{"compound": "CH2NH adsorbed on Al/Ir-terminated IrAl(110)", "method": "optB88-vdW//rev-vdW-DF2", "remark": "the same calculation in rev-vdW-DF2 missed its lab check on binding energies", "adsorption free energy in the harmonic approximation at 200 °C and 10 Pa [eV]": -0.21, "adsorption free energy in the harmonic approximation at 300 °C and 10 Pa [eV]": 0.07, "adsorption free energy in the harmonic approximation at 400 °C and 10 Pa [eV]": 0.34}